Calculated properties

With rev-vdW-DF2, we obtain for Pt(MeCp)Me3 adsorbed on bare Ru(0001) (coverage 0.99 per nm², intact) (remark: partly dissociated, with a bond stretched by over 18%; at best metastable, as a reacted form is lower in r2SCAN+rVV10) a shortest bond length between an Pt atom of the adsorbate and an Ru atom of the surface of 2.67 Å.